Formula, Space group, Case, Functional, Remark, Result
InAuNi₂, P4/mmm, "neutral Ni vacancy (V_Ni), 32-atom cell, from the pure elements", hybrid DFT (HSE06), doubtful: it includes the strain energy of another functional's geometry, formation energy 0.49 eV
Au₂Pt₇, P-31m, "(10-10) surface, 8.4 Å film", DFT-PBEsol, -, surface energy 1.98 J/m2